{"compound": "P4Se5(013) surface", "space_group": "Pna21", "method": "r2SCAN+D4", "surface energy [J/m²]": 0.19}
{"compound": "CaFe4Al8(110) surface", "space_group": "I4/mmm", "method": "r²SCAN", "surface energy [J/m²]": 1.74}
{"compound": "Ti4ZnSi7(114) surface", "space_group": "I-4m2", "method": "r²SCAN", "surface energy [J/m²]": 1.73}
{"compound": "YPt2B(11-20) surface", "space_group": "P6222", "method": "r²SCAN", "surface energy [J/m²]": 1.71}
{"compound": "Th3AsN3(01-12) surface", "space_group": "R3m", "method": "r²SCAN", "remark": "may be polar", "surface energy [J/m²]": 1.23}
{"compound": "Ti4Ta2C5", "space_group": "C2/m", "system": "(131) surface", "method": "r²SCAN", "surface energy [J/m²]": 2.12}
{"compound": "MnTl3", "space_group": "P42/mnm", "system": "(310) surface", "method": "r²SCAN", "surface energy [J/m²]": 0.50}
{"compound": "TeBr2(021) surface", "space_group": "P1", "method": "r2SCAN+rVV10", "surface energy [J/m²]": 0.18}
{"compound": "AlTiTaO6(110) surface", "space_group": "P42nm", "method": "r²SCAN", "surface energy [J/m²]": 0.93}
{"compound": "MgZr2Ag(101) surface", "space_group": "P4/mmm", "method": "r²SCAN", "surface energy [J/m²]": 1.50}
{"compound": "ZrWTc2", "space_group": "Fm-3m", "system": "(331) surface", "method": "r²SCAN", "surface energy [J/m²]": 2.96}
{"compound": "EuGe2-type CaSi2(01-12) surface", "space_group": "P-3m1", "method": "r²SCAN", "surface energy [J/m²]": 0.88}
{"compound": "Th3Bi2N2(111) surface", "space_group": "C2/m", "method": "r²SCAN", "surface energy [J/m²]": 0.77}
{"compound": "CaPbTe2", "space_group": "P4/mmm", "system": "(210) surface", "method": "r2SCAN+rVV10", "surface energy [J/m²]": 0.49}
{"compound": "ZrP2", "space_group": "Pnma", "system": "(001) surface", "method": "r²SCAN", "surface energy [J/m²]": 1.36}
{"compound": "Fe2Co(110) surface", "space_group": "I4/mmm", "method": "r²SCAN", "surface energy [J/m²]": 2.69}
{"compound": "Ti3Al(0001) surface", "space_group": "P63/mmc", "method": "r²SCAN", "surface energy [J/m²]": 2.18}
{"compound": "Tl4SI2(120) surface", "space_group": "Pbam", "method": "r2SCAN+rVV10", "surface energy [J/m²]": 0.24}
{"compound": "AgMg2GaS4(110) surface", "space_group": "I-42m", "method": "r²SCAN", "surface energy [J/m²]": 0.59}
{"compound": "GeTe2(11-22) surface", "space_group": "P-3m1", "method": "r2SCAN+rVV10", "remark": "perhaps lowered by a distortion", "surface energy [J/m²]": 0.34}
{"compound": "Ag2HgSiSeS3(001) surface", "space_group": "Cm", "method": "r²SCAN", "remark": "may be polar", "surface energy [J/m²]": 0.90}
{"compound": "Zr3WN6(332) surface", "space_group": "Ia-3", "method": "r²SCAN", "surface energy [J/m²]": 1.33}
{"compound": "CdSiP2", "space_group": "I-42d", "system": "(103) surface", "method": "r2SCAN+rVV10", "surface energy [J/m²]": 1.08}
{"compound": "RhZn7", "space_group": "Fm-3m", "system": "(211) surface", "method": "r²SCAN", "remark": "perhaps lowered by a distortion", "surface energy [J/m²]": 1.04}